DFT results

At the r2SCAN+SOC level, the SnAuCu (110) surface in F-43m (film 4.3 angstroms in thickness) shows a vacuum work function of 4.38 eV.
According to r2SCAN meta-GGA, neutral antisite Fe on the Zn sublattice in ZnFeLa2O6 in R-3 (40 atoms per supercell) has an electronic density of states near the Fermi level (within about 0.4 eV) of 0.180 states/eV per atom and a largest single-site spin moment (m_max) of 3.812 μ_B.
According to rVV10, a sheet of VSnS4 in Pmn21 (1 layer) has a net spin moment of 0.12 μB per atom.
According to TASK, the (110) surface of YScRuAg in P4mm (9.3 Å film) has a vacuum work function of 3.25 eV.